Calculated properties

r²SCAN+rVV10 run on amorphous SiO2 surface bearing 4.1 OH groups per nm², reaction [C2H3O2]* + Zr(NMe2)4 → NMe2* + [C2H3O2]Zr(NMe2)3 (Zr(NMe2)4 = tetrakis(dimethylamido)zirconium) at a full inhibitor layer of acetic acid (bound by AcOH + OH* → C2H3O2* + H2O; 3.4 per nm²), less one molecule per cell,, lateral cell area: 1.45 nm² (remark: an unconfirmed saddle; one patch of a glass that a learned potential made; the slab has a lower form) finished: Bader partial charge on the reacting Si atom in the transition-state structure = 3.27 e, Bader partial charge on the reacting O atom in the transition-state structure = -1.33 e, Bader partial charge on the reacting Zr atom in the transition-state structure = 2.43 e, Bader partial charge on the reacting N atom in the transition-state structure = -1.52 e
r²SCAN+rVV10 run on bare β-Si3N4(0001) slab, etch step CH3F(g) → CH3 (on 1 N) + F (on 1 Si) (CH3F breaking its C-F bond), periodic slab with a lateral area of 1.50 nm² (remark: the surface is metastable, as it has a lower form; charges from the smooth valence density) finished: q_Bader(reacting Si) at the TS = 3.12 e, q_Bader(reacting N) at the TS = -2.08 e, q_Bader(reacting C) at the TS = -0.01 e, q_Bader(reacting F) at the TS = -0.79 e